Relaxed structures from a DFT study of randomly placed Hf atoms on Si sites in NiSi (Pnma); 3.1 per 100 lattice sites, or 6% of the Si sites

They can include metastable forms, forms that only their symmetry keeps from distorting, and reference structures, such as a clean host or a free molecule. Many lattices were held, and may come from another functional. Learned potentials proposed many of the starting structures, and made any amorphous part.

A periodic cell (6 Hf, 96 Ni and 90 Si atoms), relaxed in PBEsol with the lattice free:
192
Lattice="-0.0268 6.8136 -10.9825 -10.3007 -6.805 -5.5103 -10.2833 6.8145 5.4674" pbc="T T T"
Ni -10.312 -0.863 -14.689
Si -11.876 0.874 -14.246
Si -13.726 2.593 -13.211
Si -8.648 2.692 -13.234
Ni -5.033 4.268 -12.764
Ni -10.189 0.918 -12.7
Ni -15.43 4.321 -12.652
Ni -10.289 4.346 -12.719
Ni -12.724 0.86 -12.032
Ni -7.705 0.998 -11.957
Ni -12.894 4.292 -11.974
Ni -7.693 4.346 -12.02
Si -11.172 -0.881 -11.544
Si -11.238 2.596 -11.507
Si -6.084 2.605 -11.51
Si -16.592 5.956 -11.372
Si -11.302 5.971 -11.447
Si -5.948 5.861 -11.33
Ni -18.986 5.938 -11.015
Si -9.375 -2.603 -10.497
Si -14.453 0.842 -10.548
Si -9.519 4.176 -10.54
Si -4.136 4.197 -10.545
Si -9.342 0.935 -10.413
Si -14.599 4.267 -10.427
Ni -7.804 -0.881 -10.052
Ni -12.887 -0.879 -10.011
Ni -12.947 2.548 -9.996
Ni -7.922 5.653 -9.998
Ni -12.981 6.006 -9.969
Ni -7.756 2.721 -9.92
Ni -2.517 5.914 -9.911
Ni -10.368 -0.856 -9.34
Ni -15.485 2.473 -9.31
Ni -5.206 2.586 -9.285
Ni -10.407 5.945 -9.306
Ni -15.44 6.048 -9.275
Ni -10.332 -4.259 -9.249
Ni -10.455 2.549 -9.245
Ni -4.964 5.818 -9.2
Hf -17.447 4.41 -9.103
Hf -17.616 7.375 -9.093
Hf -6.78 7.621 -9.112
Ni -15.839 9.197 -9.091
Si -11.964 -2.572 -8.764
Si -12.001 0.836 -8.773
Si -6.831 0.862 -8.821
Si -12.049 4.28 -8.797
Si -11.93 7.651 -8.757
Si -1.584 4.175 -8.732
Si -6.694 4.349 -8.634
Si -8.666 -0.816 -7.872
Si -13.829 9.336 -7.899
Si -8.671 9.326 -7.865
Si -13.77 -0.86 -7.785
Si -13.808 2.564 -7.792
Si -3.47 2.552 -7.797
Si -8.657 5.841 -7.792
Si -13.814 5.997 -7.754
Si -3.342 5.929 -7.683
Hf -8.616 2.64 -7.447
Si -19.037 5.918 -7.405
Ni -10.269 -2.497 -7.265
Ni -10.333 0.752 -7.259
Ni -5.117 0.913 -7.261
Ni -15.437 4.247 -7.306
Ni -10.426 4.388 -7.263
Ni -10.242 7.595 -7.293
Ni -4.955 7.693 -7.281
Ni -15.326 0.856 -7.212
Ni -4.986 4.246 -7.156
Ni -15.467 7.64 -7.23
Ni -10.247 11.057 -7.244
Ni -7.676 7.59 -6.665
Ni -12.817 -2.536 -6.555
Ni -7.668 -2.407 -6.586
Ni -12.846 0.86 -6.554
Ni -12.901 4.273 -6.566
Ni -12.881 7.714 -6.572
Ni -12.766 11.028 -6.595
Ni -7.59 0.611 -6.509
Ni -17.979 4.103 -6.526
Ni -2.465 4.182 -6.497
Ni -7.628 10.854 -6.533
Ni -7.432 4.481 -6.345
Si -16.483 5.937 -6.165
Si -11.239 2.572 -6.1
Si -11.227 9.301 -6.055
Si -11.235 -4.194 -6.027
Si -11.27 -0.842 -5.973
Si -5.953 -0.847 -5.958
Si -16.381 2.524 -6.046
Si -6.063 2.556 -5.961
Si -11.339 6.003 -6.003
Si -5.919 6.1 -6.013
Si -6.046 9.278 -6.011
Si -11.174 12.742 -5.966
Si -9.441 -2.406 -5.09
Si -4.247 0.905 -5.058
Si -14.595 4.274 -5.077
Si -9.34 4.298 -5.071
Si -9.445 7.553 -5.145
Si -14.591 7.676 -5.061
Si -9.441 10.732 -5.074
Si -9.493 -5.678 -5.039
Si -14.47 -2.513 -5.047
Si -14.516 0.877 -4.997
Si -9.333 0.872 -5.039
Si -4.186 4.203 -4.974
Ni -7.868 -3.946 -4.508
Ni -7.749 -0.9 -4.459
Ni -12.943 -0.807 -4.466
Ni -18.053 2.5 -4.495
Ni -12.938 2.589 -4.523
Ni -7.8 2.579 -4.497
Ni -13.014 5.978 -4.504
Ni -7.709 6.139 -4.51
Ni -7.798 9.001 -4.543
Ni -12.906 9.314 -4.514
Ni -12.853 -4.21 -4.448
Ni -2.6 2.502 -4.439
Ni -10.37 -4.094 -3.752
Ni -15.48 -0.864 -3.76
Ni -10.377 -0.769 -3.793
Ni -15.492 2.571 -3.807
Ni -10.394 2.589 -3.842
Ni -10.41 5.941 -3.849
Ni -15.535 5.975 -3.84
Ni -5.138 5.952 -3.79
Ni -10.351 9.196 -3.772
Ni -5.232 -0.6 -3.697
Ni -5.232 2.528 -3.744
Si -12.021 0.913 -3.268
Si -17.086 4.262 -3.306
Si -12.025 4.278 -3.303
Si -6.801 4.351 -3.301
Si -11.982 -2.475 -3.212
Si -6.782 -2.463 -3.157
Si -17.071 0.884 -3.218
Si -6.851 0.867 -3.171
Si -12.002 7.616 -3.243
Si -1.614 0.89 -3.134
Si -6.714 7.632 -3.145
Si -8.673 5.978 -2.4
Si -8.651 -0.765 -2.281
Si -18.909 2.644 -2.298
Si -13.87 5.964 -2.266
Si -13.798 -0.838 -2.243
Si -3.478 -0.82 -2.231
Si -3.492 2.527 -2.234
Si -13.845 2.573 -2.247
Si -8.604 9.183 -2.247
Hf -8.615 2.571 -1.95
Ni -10.382 0.75 -1.771
Ni -10.35 4.431 -1.809
Ni -15.417 0.778 -1.681
Ni -15.398 4.238 -1.721
Ni -5.082 4.238 -1.729
Ni -10.266 7.603 -1.737
Ni -10.187 10.936 -1.742
Ni -5.054 0.886 -1.6
Ni -12.892 0.872 -1.055
Ni -12.817 4.297 -1.071
Ni -12.824 7.675 -1.058
Ni -2.496 0.839 -0.952
Ni -17.936 1.026 -1.045
Ni -7.578 4.602 -1.021
Ni -7.647 7.485 -0.984
Ni -7.454 0.635 -0.857
Si -11.17 2.581 -0.656
Si -16.4 2.561 -0.492
Si -11.181 9.303 -0.474
Si -6.044 2.602 -0.397
Si -11.256 6.005 -0.447
Si -5.923 5.995 -0.422
Si -9.363 0.81 0.39
Si -9.423 4.387 0.364
Si -14.543 0.987 0.531
Si -9.359 7.64 0.49
Si -4.145 0.862 0.64
Ni -7.938 2.746 0.811
Hf -14.535 4.165 0.799
Ni -12.721 2.474 0.942
Ni -12.894 6.127 1.044
Ni -7.708 5.967 1.101
Ni -10.317 2.572 1.614
Ni -5.035 2.697 1.769
Ni -10.314 5.989 1.754
Si -11.924 4.276 2.149
Si -6.776 4.176 2.262
Si -8.551 5.947 3.204
Ni -10.193 7.666 3.794

A periodic cell (6 Hf, 96 Ni and 90 Si atoms), relaxed in PBEsol with the lattice free:
192
Lattice="-0.0017 -0.0219 -11.05 -10.2272 -10.246 -0.021 -10.2027 10.221 0.0179" pbc="T T T"
Si -9.386 -6.018 -10.588
Si -4.26 -2.559 -10.59
Si -9.457 -2.535 -10.557
Si -4.243 0.731 -10.602
Si -19.445 0.761 -10.6
Si -9.356 0.881 -10.582
Si -9.281 4.265 -10.591
Si -14.474 4.374 -10.581
Si -9.184 7.559 -10.632
Si -4.129 4.086 -10.532
Si -14.399 1.045 -10.305
Ni -12.807 -4.495 -10.103
Ni -17.88 -0.929 -10.124
Ni -12.925 -0.698 -10.07
Ni -2.588 2.346 -10.052
Ni -7.857 -4.229 -10.022
Ni -7.825 -0.874 -10.034
Ni -2.583 -0.927 -10.049
Ni -7.726 2.54 -10.047
Ni -12.838 2.748 -10.031
Ni -7.619 5.802 -9.992
Ni -12.854 5.989 -9.995
Ni -7.768 -7.61 -9.939
Si -14.181 -2.644 -9.771
Ni -10.378 -4.347 -9.359
Ni -5.172 2.409 -9.356
Ni -10.187 9.249 -9.358
Ni -10.235 -7.807 -9.336
Ni -5.243 -4.201 -9.33
Ni -5.22 -0.892 -9.334
Ni -10.41 -0.736 -9.334
Ni -10.283 2.597 -9.346
Ni -10.223 5.977 -9.316
Ni -15.316 -4.521 -9.248
Si -11.794 -2.56 -9.183
Ni -15.453 2.765 -9.249
Ni -15.366 -0.789 -9.104
Si -16.943 -2.653 -8.939
Si -11.847 -6.197 -8.84
Si -6.868 -2.549 -8.784
Si -1.564 0.71 -8.782
Si -6.829 0.796 -8.791
Si -16.937 0.871 -8.839
Si -11.964 1.012 -8.807
Si -11.837 7.646 -8.752
Si -6.881 -5.853 -8.738
Si -6.711 4.126 -8.74
Si -11.831 4.338 -8.75
Si -18.689 -0.949 -7.876
Si -3.489 -0.88 -7.854
Si -3.455 2.411 -7.882
Si -8.75 -4.253 -7.769
Si -8.709 -0.822 -7.83
Si -8.582 2.56 -7.829
Si -13.736 2.703 -7.831
Si -8.509 5.891 -7.835
Si -13.725 6.001 -7.812
Si -8.575 -7.722 -7.717
Hf -13.26 -4.192 -7.502
Ni -15.344 -2.692 -7.409
Hf -13.318 -1.076 -7.412
Ni -10.09 -9.591 -7.304
Ni -10.353 -2.472 -7.339
Ni -5.136 -2.53 -7.291
Ni -5.104 0.787 -7.279
Ni -15.255 0.976 -7.256
Ni -10.21 0.996 -7.282
Ni -5.006 4.024 -7.272
Ni -10.138 4.302 -7.267
Ni -15.325 4.38 -7.252
Ni -10.117 7.643 -7.279
Ni -10.168 -6.131 -7.236
Ni -17.789 -2.679 -6.691
Ni -7.661 -5.9 -6.551
Ni -2.541 -2.555 -6.587
Ni -7.728 -2.52 -6.604
Ni -17.74 0.765 -6.576
Ni -7.674 0.832 -6.574
Ni -2.505 0.782 -6.584
Ni -7.59 4.194 -6.568
Ni -12.723 4.321 -6.566
Ni -12.594 -6.409 -6.535
Ni -12.713 1.191 -6.522
Si -16.143 -0.931 -6.221
Si -5.912 5.827 -6.158
Si -11.034 -4.45 -6.051
Si -11.008 -7.969 -5.994
Si -6.108 -4.193 -6.031
Si -6.105 -0.868 -6.021
Si -0.92 -0.925 -6.014
Si -6.05 2.467 -5.997
Si -16.237 2.629 -6.047
Si -11.077 2.695 -5.956
Si -11.124 5.989 -6.029
Si -11.102 -0.53 -5.941
Ni -11.917 -2.534 -5.474
Si -14.186 -2.758 -5.301
Si -9.407 -2.5 -5.13
Si -4.26 -2.55 -5.097
Si -4.237 0.77 -5.08
Si -4.142 4.09 -5.105
Si -9.257 4.3 -5.051
Si -14.43 4.386 -5.096
Si -9.261 7.601 -5.109
Si -19.347 0.643 -5.021
Si -14.427 0.933 -5.038
Si -9.314 0.902 -4.988
Ni -7.682 -7.706 -4.584
Hf -9.42 -6.011 -4.648
Ni -17.854 -1.151 -4.604
Ni -7.612 5.925 -4.581
Ni -12.829 -4.566 -4.512
Ni -7.753 -4.097 -4.51
Ni -7.791 -0.859 -4.5
Ni -2.656 -0.917 -4.53
Ni -2.6 2.323 -4.467
Ni -7.717 2.552 -4.473
Ni -12.793 2.73 -4.47
Ni -12.831 6.007 -4.519
Ni -12.877 -0.607 -4.449
Ni -15.303 -4.368 -3.971
Ni -15.286 -1.232 -4.049
Ni -10.331 -8.107 -3.773
Ni -5.218 -4.2 -3.82
Ni -10.471 -3.94 -3.784
Ni -5.215 -0.884 -3.808
Ni -10.34 -0.84 -3.783
Ni -5.17 2.464 -3.805
Ni -10.246 2.648 -3.776
Ni -15.29 2.739 -3.833
Ni -10.262 5.979 -3.834
Ni -10.267 9.284 -3.793
Si -6.816 -5.934 -3.361
Hf -16.71 0.72 -3.389
Si -16.893 -2.702 -3.268
Si -6.802 0.821 -3.251
Si -6.668 4.251 -3.288
Si -11.905 -6.202 -3.248
Si -6.823 -2.51 -3.203
Si -1.724 0.648 -3.175
Si -11.881 0.997 -3.221
Si -11.854 4.366 -3.222
Si -11.897 7.653 -3.245
Si -12.098 -2.441 -3.149
Si -13.82 -0.67 -2.359
Si -8.535 5.95 -2.391
Si -8.566 -7.794 -2.321
Si -13.586 -4.425 -2.314
Si -8.736 -4.207 -2.325
Si -3.541 -0.914 -2.28
Si -8.654 -0.834 -2.265
Si -3.481 2.444 -2.28
Si -13.622 2.724 -2.303
Si -13.74 5.987 -2.309
Si -8.56 2.626 -2.25
Ni -15.168 -2.902 -1.922
Hf -18.737 -1.009 -1.944
Ni -10.163 -6.089 -1.813
Ni -10.253 7.47 -1.752
Ni -10.246 -9.434 -1.708
Ni -5.131 -2.564 -1.727
Ni -10.3 -2.472 -1.696
Ni -5.116 0.797 -1.736
Ni -10.196 0.932 -1.73
Ni -5.011 4.197 -1.736
Ni -15.362 4.323 -1.742
Ni -10.15 4.337 -1.737
Ni -15.151 1.265 -1.507
Ni -12.693 -6.133 -1.063
Ni -7.728 -5.921 -1.101
Ni -7.558 4.345 -1.062
Ni -7.735 -2.561 -1.033
Ni -12.901 -2.459 -0.987
Ni -2.551 0.747 -1.026
Ni -7.663 0.867 -1.048
Ni -12.754 0.992 -1.013
Ni -12.749 4.381 -1.018
Ni -7.385 7.27 -0.968
Ni -12.773 7.619 -1.027
Ni -17.621 0.981 -0.922
Si -11.209 -4.299 -0.62
Si -11.118 -7.768 -0.488
Si -6.15 -4.239 -0.486
Hf -15.73 -0.99 -0.512
Si -6.125 -0.875 -0.489
Si -11.241 -0.754 -0.519
Si -6.04 2.542 -0.517
Si -11.151 2.655 -0.504
Si -11.097 9.264 -0.526
Si -15.98 -4.373 -0.38
Si -16.304 2.77 -0.366
Si -11.144 5.942 -0.402

A periodic cell (6 Hf, 96 Ni and 90 Si atoms), relaxed in PBEsol with the lattice free:
192
Lattice="5.1671 0.0025 -10.9847 10.3802 6.7457 5.5116 5.1912 -13.505 0.0138" pbc="T T T"
Si 6.046 -2.492 -10.49
Ni 7.741 -0.867 -9.999
Ni 7.717 -7.572 -9.922
Ni 7.618 -4.16 -9.943
Ni 10.251 -11.211 -9.223
Ni 10.18 -7.292 -9.188
Ni 10.319 -4.212 -9.234
Ni 5.087 -0.821 -9.207
Si 8.723 -9.269 -8.721
Si 8.6 -5.783 -8.677
Si 8.675 -2.527 -8.704
Si 8.679 0.754 -8.713
Si 11.999 -0.87 -7.871
Si 12.026 -7.498 -7.835
Si 6.783 -4.208 -7.753
Si 6.828 -0.888 -7.773
Si 11.999 -11.006 -7.745
Si 6.885 -7.62 -7.706
Si 12.057 -4.185 -7.726
Hf 12.031 2.513 -7.408
Ni 10.487 -9.219 -7.312
Ni 15.433 -9.158 -7.27
Ni 10.409 -5.799 -7.169
Ni 5.201 -2.565 -7.208
Ni 10.401 -2.531 -7.225
Ni 10.316 0.657 -7.237
Ni 5.249 0.789 -7.159
Ni 15.637 -5.927 -7.141
Ni 12.966 -9.238 -6.587
Ni 7.924 -9.294 -6.503
Ni 7.836 -5.87 -6.525
Ni 13.012 -5.879 -6.477
Ni 7.777 -2.559 -6.496
Ni 13.02 -2.439 -6.541
Ni 13.116 0.503 -6.465
Ni 7.783 0.777 -6.528
Ni 8 -12.429 -6.429
Ni 13.125 4.449 -6.439
Si 9.41 2.516 -6.143
Si 9.602 -10.882 -5.994
Si 9.505 -7.555 -6.023
Si 14.639 -4.201 -5.96
Si 4.241 -0.895 -5.976
Si 14.628 2.516 -5.985
Si 14.573 -7.566 -5.926
Si 9.442 -4.172 -5.935
Si 14.744 -0.952 -5.877
Si 9.37 -0.916 -5.92
Si 14.664 5.958 -5.849
Si 6.121 -5.935 -5.056
Si 11.303 0.739 -5.079
Si 11.282 4.255 -5.062
Si 11.348 -9.248 -5.007
Si 11.328 -5.852 -4.958
Si 6.091 -2.549 -4.973
Si 11.29 -2.481 -5.049
Si 16.543 -2.542 -5.002
Si 6.108 0.761 -4.973
Si 16.489 -5.943 -4.9
Si 16.437 0.838 -4.947
Hf 6.132 -9.221 -4.648
Ni 7.743 2.485 -4.585
Ni 12.859 2.462 -4.586
Ni 7.87 -7.409 -4.488
Ni 7.716 -4.261 -4.491
Ni 18.124 -4.207 -4.453
Ni 12.926 -4.085 -4.493
Ni 7.867 -11.009 -4.448
Ni 12.883 -7.583 -4.427
Ni 18.068 -7.594 -4.366
Ni 7.697 -0.886 -4.407
Ni 12.943 -0.922 -4.403
Ni 10.306 2.475 -3.881
Ni 10.343 -10.975 -3.832
Ni 10.344 -7.57 -3.786
Ni 5.112 -4.278 -3.793
Ni 15.518 -4.184 -3.755
Ni 10.34 -4.135 -3.768
Ni 5.051 -0.9 -3.752
Ni 15.45 2.542 -3.771
Ni 15.391 -7.632 -3.726
Ni 4.978 -7.305 -3.661
Ni 10.305 -0.861 -3.739
Ni 15.549 -0.886 -3.706
Si 13.875 -9.387 -3.29
Si 8.703 -9.223 -3.319
Si 13.836 -5.816 -3.277
Si 3.438 -2.553 -3.265
Si 3.492 0.792 -3.258
Si 8.771 -5.827 -3.192
Si 8.705 -2.58 -3.2
Si 13.883 0.815 -3.241
Si 8.705 0.851 -3.246
Si 13.852 4.155 -3.243
Si 19.013 -5.919 -3.141
Si 13.927 -2.518 -3.133
Si 6.834 2.484 -2.405
Si 11.996 2.491 -2.379
Si 6.825 -10.968 -2.269
Si 6.802 -7.49 -2.257
Si 6.847 -4.171 -2.324
Si 12.053 -4.143 -2.303
Si 1.631 -0.849 -2.349
Si 17.212 -4.193 -2.225
Si 12.043 -0.862 -2.231
Hf 12.109 -7.66 -1.943
Hf 17.219 -7.61 -1.915
Hf 6.847 -0.865 -1.925
Ni 10.326 -9.459 -1.755
Ni 5.276 -9.245 -1.761
Ni 15.494 -5.778 -1.75
Ni 5.082 -2.709 -1.756
Ni 5.128 0.987 -1.753
Ni 10.337 4.034 -1.757
Ni 10.441 -5.771 -1.734
Ni 5.197 -5.728 -1.684
Ni 10.448 -2.541 -1.678
Ni 10.439 0.819 -1.715
Ni 15.611 0.818 -1.746
Ni 15.634 -2.492 -1.633
Ni 7.834 -9.225 -1.073
Ni 2.605 0.809 -1.078
Ni 7.843 -5.797 -1.047
Ni 13.076 -5.631 -0.982
Ni 2.564 -2.505 -1.046
Ni 13.035 -2.539 -0.953
Ni 12.998 0.889 -1.033
Ni 7.925 1.112 -0.972
Ni 7.897 3.832 -0.985
Ni 13.098 3.904 -0.985
Ni 7.982 -2.783 -0.931
Si 9.503 -7.584 -0.614
Si 14.659 -7.622 -0.592
Si 4.258 -0.864 -0.595
Si 4.265 -7.48 -0.503
Si 9.462 -0.853 -0.47
Si 9.342 -10.977 -0.426
Si 4.153 -4.204 -0.376
Si 14.678 -4.149 -0.368
Si 14.592 -0.787 -0.441
Si 14.697 2.43 -0.421
Si 9.561 -4.255 -0.339
Si 9.582 2.463 -0.317
Si 6.116 -12.722 0.443
Si 6.13 -5.863 0.448
Si 16.523 -5.845 0.401
Si 6.14 -2.609 0.409
Si 11.294 4.179 0.44
Si 11.324 -9.375 0.469
Si 11.362 -5.894 0.469
Si 11.326 -2.534 0.533
Si 11.296 0.822 0.517
Si 6.136 0.875 0.466
Hf 6.071 -9.22 0.746
Ni 12.917 -7.636 0.89
Ni 7.703 -0.888 0.92
Ni 12.859 5.885 0.934
Ni 7.877 -7.409 0.959
Ni 7.718 -11.13 1.05
Ni 7.771 -4.284 1.096
Ni 12.922 -4.194 1.133
Ni 12.892 -0.806 1.08
Ni 12.883 2.488 1.07
Ni 7.748 2.507 1.158
Ni 10.362 -7.594 1.644
Ni 5.142 -0.899 1.635
Ni 15.506 -7.569 1.65
Ni 10.327 -0.866 1.749
Ni 5.08 2.501 1.726
Ni 15.398 -4.464 1.832
Ni 10.4 -4.249 1.804
Ni 10.3 2.53 1.815
Si 8.646 -9.26 2.131
Si 13.806 -6.025 2.301
Si 8.744 -2.55 2.259
Si 13.911 -2.497 2.308
Si 8.717 0.758 2.284
Si 8.721 4.278 2.268
Si 8.791 -5.89 2.355
Si 13.766 0.925 2.401
Si 12.011 -7.655 3.173
Si 12.113 -4.228 3.324
Si 12.043 -0.87 3.28
Si 11.993 2.527 3.295
Ni 15.599 -6.01 3.783
Ni 10.469 -2.574 3.775
Ni 10.435 0.794 3.818
Ni 10.424 4.271 3.8
Ni 12.999 -6 4.506
Ni 13.125 -2.509 4.522
Ni 12.97 0.84 4.56
Si 14.648 -4.29 4.973
